With r²SCAN+D3(BJ), we obtain for Sb substituting for Te (site 1 of 4) in ZrGeTe4 (Cmc21) (1 in 24) a substitution energy E_sub of 0.95 eV.

Calculations on silicon on a lattice site (Si_C) in cubic diamond (carbon) (1 in every 54 substituted) with DFT (LDA) (remark: doubtful: it includes the strain energy of another functional's geometry) yield a substitution energy E_sub of 4.23 eV.

With DFT-r2SCAN, we obtain for carbon at the nitrogen position (C_N) (site 2 of 4) in trigonal TiMo7N8 (P3m1) (1 in every 16 substituted) a substitution energy E_sub of 1.02 eV.

Calculations on hafnium at the antimony position (Hf_Sb) (site 1 of 2) in trigonal GeBi2Sb2Te7 (P3m1) (1 in every 6 substituted) with AM05 (remark: doubtful: it includes the strain energy of another functional's geometry) yield a substitution energy E_sub of -0.87 eV.